bare TiN(100) versus amorphous Si3N4 with 4.3 NH2 and 4.3 NH per nm², initial uptake of bis(cyclopentadienyl)ruthenium after the inhibitor acetylacetone (enol) (100 Pa; a layer with a one-molecule gap in each cell wherever it stays), precursor at 10 Pa; transition-state theory on r2SCAN+rVV10 (no better than guessing on published processes) (remark: this method missed its lab check on sticking probabilities; first steps on ideal surfaces, not a film's selectivity; one patch of a glass that a learned potential made; the limits are for a further step that takes 1 s or no time; the slab has a lower form; this approach missed its lab check on selectivity; uptake on TiN(100) may be too low); lower limit of log10 of the uptake rate on TiN(100) over that on Si3N4 (150 °C): -5.3; lower limit of log10 of the uptake rate on TiN(100) over that on Si3N4 (250 °C): -6.5; lower limit of log10 of the uptake rate on TiN(100) over that on Si3N4 (350 °C): -7.3; upper limit of log10 of the uptake rate on TiN(100) over that on Si3N4 (150 °C): 1.7; upper limit of log10 of the uptake rate on TiN(100) over that on Si3N4 (250 °C): 1.6; upper limit of log10 of the uptake rate on TiN(100) over that on Si3N4 (350 °C): 1.5